Computed values

r2SCAN meta-GGA predicts that the (310) surface of Hf4NbN5 (I4/m) has a work function of 2.23 eV. GGA-PBEsol gives KSrTa2O6 (P4/mmm, #123) an energy of formation of -2.90 eV/atom. r2SCAN+rVV10 predicts that MgTiNi2Sb2 (I-42d, #122) has a net moment of 0.00 μB/atom. r2SCAN meta-GGA predicts that the neutral Vac_Ga defect in Bi3Ga5O12 (Ia-3d, #230) has a change of the net moment by a vacancy of 1 μB. r2SCAN+rVV10 predicts that the (0001) surface plane of Tl3S4 (R-3m, #166) has a work function of 6.00 eV. r2SCAN+rVV10 predicts that ZnSnAs2 (P-4m2, #115) has a share of the equilibrium shape on {001} of 16.7 %. r2SCAN+U predicts that GdMn3V4O12 (Im-3, #204) has a density of 5.78 g/cm³ and an energy above competing phases of 40 meV/atom. r2SCAN+rVV10 gives zircon-type LuVO4 (I41/amd) a shear modulus of 59 GPa and a Young's modulus of 157 GPa.